DFT results

| Crystal | Case | Functional | Remark | XPS chemical shift of In 3d5/2 from the substrate component [eV] |
|---|---|---|---|---|
| InP(110) (clean surface) | surface In atom (bonded to 3 P, and to O of the adsorbate; 0.3 Å below the adsorbate-free surface's top heavy atom) beside reacted RuO4 (split into O3Ru (on In and P) and O (on In and P)), coverage 0.68 × 10¹⁴ cm⁻² | HSE06 ΔSCF on r²SCAN+rVV10 geometries | its lab check passed, but had no case like this; other products may be lower | -0.14 |
| hydroxyl-terminated bixbyite In₂O₃(111) with 3.4 bridging OH groups per square nanometer | surface In atom (bonded to 5 O, and to Cl of the adsorbate; 1.7 Å below the adsorbate-free surface's top heavy atom; one of 2 alike) beside reacted SiMe3Cl (split into C3H9Si (on O) and Cl (on In)), coverage 0.56 × 10¹⁴ cm⁻² | HSE06 ΔSCF on r²SCAN+rVV10 geometries | its lab check passed, but had no case like this; other products may be lower | 0.42 |